DFT results

formula & symmetry & case & functional & formation energy E$_{f}$ [eV] \\
\hline
monoclinic Sn$_{2}$Si$_{4}$C$_{3}$Ge$_{3}$ & #6 & neutral Si on the Sn site (next to 1 C), 24-atom simulation cell, with respect to the elemental phases & DFT-r2SCAN & -0.87 \\